DFT results

When a bilayer of H-WSeTe (Te-W-Se from the bottom) on H-WSeTe (Se-W-Te from the bottom) in AbA CbC stacking (atomic planes listed from the bottom, A/B/C for anions and a/b/c for cations) is calculated with optB86b-vdW (remark: not checked against measurements; sensitive to the choice of valence shells), the energy relative to AbA BaB stacking is 51.92 meV per unit cell and the interlayer spacing between the facing atomic planes is 3.762 Å.

When a bilayer of H-MoSeTe (Te-Mo-Se from the bottom) on H-MoSeTe (Se-Mo-Te from the bottom) in AbA AcA stacking (atomic planes listed from the bottom, A/B/C for anions and a/b/c for cations) is calculated with HSE06-D3(BJ) on r2SCAN+rVV10 geometries (remark: not checked against measurements; sensitive to the layer spacing, which this method didn't relax), the energy relative to AbA BaB stacking is 176.07 meV per unit cell.